Calculated properties

Ti2In (No. 139) by DFT (PBEsol) -> calculated density 6.444 g/cm^3, average nearest-neighbor distance 2.853 Å, unit cell dimension a 2.890 Å, c lattice constant 12.99 Å, average distance from the In site to its 12 nearest neighbors 2.997 Å
Li2PdGa (F-43m) by DFT (PBEsol) (remark: without LO-TO splitting) -> highest-frequency Γ mode without LO–TO splitting 426 cm^-1
InAl2N3 (No. 156) by PET-OMAD-S (machine-learned potential) -> atomic volume 12.1 Å^3/atom
rock-salt NbC (Fm-3m), at 1.5 GPa by DFT (PBEsol) -> unit cell dimension a 4.443 Å, calculated density 7.945 g/cm^3, average nearest-neighbor distance 2.222 Å, minimum first-shell distance around C 2.222 Å, longest C–neighbour distance in the first coordination sphere 2.222 Å, volumetric strain -0.463 %; vs experiment: NbC (NaCl type, Fm-3m) at ambient pressure: density = 7.85 g/cm³ (X-ray density); NbC (γ, fcc (rock-salt), Fm-3m) at ambient pressure: a = 4.461 Å